Simulation summary

WReCo₂P₂ (space group Pmn2₁, no. 31) by r2SCAN => net spin moment 0.2 μ_B/atom
Ca₃LaCu₃O₆Cl₂ (space group I4mm, no. 107) by r2SCAN+rVV10 => mass density 4.89 g/cc, decomposition energy ΔEd (compound minus competing phases) 62 meV atom⁻¹, E_coh per atom 5.19 eV/atom, density of states at the Fermi level 0.10 per eV per atom